DFT results

* HfZrO4 (Pc), W–Ga complex (WHf–GaHf), polar orthorhombic phase, Hf and Zr in alternate (001) planes, charge -2, spin 3/2, about C1 symmetry, nucleus: O with 1 Zr at 2.11 Å, 1 Hf at 2.12 Å and 1 W at 2.12 Å, 2.12 Å from the atom with the most spin: r2SCAN on HSE06 geometries N↑ − N↓ in the atom's Voronoi cell 0.092 electrons
* Al_Zn-doped MgZnO2 (Pmc21) at 6.25% site fraction, 1.3×10²¹ Al/cm³, ordered alloy, periodic dopants in charge state q = 0, undoped lattice parameters from r2SCAN, w/o SOC: TASK on r2SCAN geometries (remark: the same calculation in HSE06 missed its lab check) ε_F − ε_v 4.727 eV, optical band gap widening 0.960 eV, electron Drude effective mass 0.515 m_e, ω_p (unscreened) 1.88 eV
* cubic Y2O3, F–Al complex (FO–AlY), charge 0, C1 symmetry, local vibrational mode: the 2nd highest of 2, mostly of atoms other than the defect's Al and F: PBEsol at r2SCAN's lattice (remark: its lab check passed, but had no case like this; may lie within the host's longitudinal optical band) harmonic vibrational frequency 608 cm-1
* clean AlN(10-10) surface, ordered monolayer of the phosphonic acid C2H7O3P (R-PO(OH)2 → RPO3H* + H*, R = ethyl, H* on a surface anion), areal density 2.59 nm⁻², 2-molecule supercell: r2SCAN+rVV10 on rev-vdW-DF2 geometries (remark: not checked against measurements; protons moved, so the layer isn't quite the equation's product) average reaction energy per adsorbate (uncoated surface and gas as reference, negative = favourable) -6.99 eV
* α-cristobalite SiO2(101) with 4.9 single silanols per nm², band of the Hf-O stretch of O bonded to Hf and O (mixed with the bend of OH bonded to Hf and Si; 2 modes per cell) at the reacting site after the step O-HfCl3* + H2O2 → O-HfCl2(OOH)* + HCl (earlier: HfCl4 binds at O-H and loses Cl as HCl), 1.6 nm² cell: DFT-PBEsol (remark: not checked against measurements; the product may have lower forms; less sure, as it couples to atoms that were held) surface-normal component of the infrared intensity per cell 0.7 km/mol
* Ge vacancy near the relaxed Si0.25Ge0.75(001)/SiO2 interface, depth in Si0.25Ge0.75 = 6.1 Å relative to interface 2, first-shell neighbours 3×Ge, 1×Si: DFT-r2SCAN (remark: one site in one model; one charge is only metastable; the same calculation in HSE06 missed its lab check) trap energy E_T − E_V for the -3/-4 transition, with respect to the Si0.25Ge0.75 valence band 0.88 eV
* RhSi (Pnma), Ga migration by the interstitial mechanism, axes b < a < c: PBEsol on r2SCAN geometries (remark: not checked against measurements) energy barrier for migration parallel to [010] 0.56 eV, barrier to migration parallel to the (100) plane 0.96 eV, migration energy for three-dimensional diffusion 1.74 eV, transition-state solution energy of Ga, highest saddle, vs. elemental bulk Ga 3.06 eV, energy cost of the true interstitial over the most stable form, where it replaces a host atom on its site 0.51 eV, migration barrier for purely interstitial diffusion, without occupying a host lattice site 1.68 eV
* the reaction SiH2I2* → SiHI2* + H* on Co/Si-terminated CoSi(100) precovered with 1.3 iPr-amd per nm², 1.56 nm² cell, iPr-amd: N,N'-diisopropylacetamidinate: optB88-vdW//rev-vdW-DF2 (remark: the same calculation in rev-vdW-DF2 missed its lab check on clean surfaces' barriers; the clean surface's cell may differ in width; the clean surface's value is doubtful) ΔE_TS relative to the clean surface (gas-phase reference for both) -0.03 eV
* gallium zinc oxide (amorphous, 1 Ga per 5 Zn), Zn atom (bonded to 4 O; 2.64 Å from the defect) at interstitial H (charge +1; as a hydroxyl; nearest metals Zn at 2.5 Å, Zn at 2.6 Å, Zn at 2.6 Å, Zn at 2.7 Å and Zn at 2.7 Å): HSE06 on r2SCAN geometries (remark: such values missed their lab check; a learned potential made the glass; includes a lasting rearrangement of the glass) nuclear quadrupole coupling constant C_Q of ⁶⁷Zn 17.3 MHz
* encounter complex of Ta(CH3)3Cl2 and SiF2 preceding the gas-phase insertion that yields Ta(SiF2CH3)(CH3)2Cl2, 2S+1 = 1: ωB97X-D3(BJ) r(Ta–C) of the scissile bond 2.14 Å, Mayer bond order of the reaction's scissile Ta–C bond 1.12, Ta-Si internuclear distance for the bond formed in going from reactants to products 3.83 Å, Mayer bond order (MBO) of the Ta–Si bond created during the reaction 0.03, Si-C internuclear distance for the bond formed in going from reactants to products 3.74 Å, Mayer bond order (MBO) of the Si–C bond created during the reaction 0.00
* amorphous phase of In-Ga-Zn-O with 5:1:3 cation stoichiometry, O atom (bonded to 4 In; 2.82 Å from the defect) at an O vacancy (charge +2; the missing O was bonded to 1 In and 3 Zn; nearest metals Zn at 2.2 Å, In at 2.2 Å, Zn at 2.3 Å, Zn at 2.3 Å and In at 2.8 Å): HSE06 on r2SCAN geometries (remark: such values missed their lab check; a learned potential made the glass; the sign means little, as η is near 1) ¹⁷O quadrupole coupling constant (C_Q) -2.58 MHz
* [WOF2(OH)3]2− in water, octahedrally coordinated, doublet spin state: ωB97M-V/SMD//B3LYP-D4 with no outer waters smallest Wiberg bond order among the W–F bonds 0.38, WBI_max(W–F) 0.47, W–oxo Wiberg bond index 1.61, lowest Wiberg index between tungsten and a hydroxo ligand 0.59, highest Wiberg bond index (WBI) between W and a hydroxide ligand 0.66